Calculated properties

With r²SCAN, we obtain for HfV$_2$TiSi$_4$ (R3m) (at the lattice parameters of HfTa$_2$TiSi$_4$) a mean nearest-neighbour (NN) spacing of 2.561 angstrom and an average nearest-neighbor distance at the 6-coordinate V site of 2.511 angstrom.
With PET-OMat-S (machine-learned potential), we obtain for Ca2FeNbO6 (Amm2) a wavenumber of the lowest-lying optical phonon at the Brillouin zone centre (negative if imaginary) of -38.85 cm-1.
Calculations on HfTa$_4$C$_5$ (Immm) with r²SCAN yield a V/N of 11 Å3/atom.
Calculations on wurtzite MgTe (-2.4% equibiaxial strain in (0001)) with LDA yield a computed VBM–CBM gap of 2.2 eV. As measured, unstrained MgTe (β, wurtzite, P63mc) has a band gap of 3.49 eV (direct).
With PET-OMAD-S (machine-learned potential), we obtain for Cs2PbGeI6 (P4/mmm) (at 3 GPa) a V/N of 39 Å3/atom.
With PBEsol, we obtain for Ti$_2$Ta$_2$Ru$_5$Ni (P4mm) (ε_[100] = -2.4%, uniaxial) an average DOS within approximately ±0.2 eV of the Fermi level of 0.735 states/eV per atom, a spin polarization near the Fermi level of -16.80 %, a largest local magnetic moment (spin contribution) of 0.343 Bohr magnetons, a total energy per atom referenced to zero strain of 7.108 meV atom⁻¹ and a uniaxial stress σ (positive in tension) of -6.566 GPa.
Calculations on B$_3$As$_2$Sb (Imm2) with PET-MAD-S 1.6 (machine-learned potential) yield a Hill shear modulus of 105.9 GPa, a polycrystalline Young's modulus (Hill) of 247.1 GPa, a Hill-averaged Poisson ratio of 0.166, an empirically estimated Vickers hardness of 15.99 GPa, a v$_L$ (polycrystal) of 6.885 km/s and a shear sound speed (polycrystalline) of 4.355 km/s.
Calculations on Fe4Ni (C2/m) (+3% biaxial strain in the (100) plane, other dimensions held) with PET-OMat-S (machine-learned potential) yield a total energy per atom referenced to zero strain of 22.16 meV atom⁻¹ and a mean in-plane stress σ$_∥$ (positive = tensile) of 10.01 GPa.
With PBE, we obtain for Pd$_3$FeSn$_2$ (Pnma) a magnetic moment of 0.0 μ_B/atom.
With PBEsol, we obtain for ordered Al0.25In0.25Ga0.5As (P-4m2, #115) (uniaxial [110] strain of -1.5%) a V/N of 24 Å3/atom.
Calculations on VFe$_4$ (Fmmm) with r2SCAN+rVV10 (remark: doubtful) yield an average DOS within approximately ±0.2 eV of the Fermi level of 0.679 states/eV per atom, a spin polarization near the Fermi level of -2.44 % and a largest local magnetic moment (spin contribution) of 2.575 Bohr magnetons.
With SCAN, we obtain for MgSO4 (Cmcm) an electron effective mass m* of 0.49 m_e.